Calculated properties

Q: What does PET-OMAD-S+D3(BJ) (machine-learned potential) give for SrYAuSTe2 (space group Cmcm, no. 63)?
A: The volume is 25 Å³/atom.

Q: What does TM give for CsCl-type iron monosilicide ((110) biaxial strain, ε = -1%)?
A: The volume is 10 Å³/atom.